Simulation summary

* InAl5P6 (space group C222, #21), (001) biaxial strain, ε = -0.75%: HSE06@PBE calculated bandgap energy 2.25 eV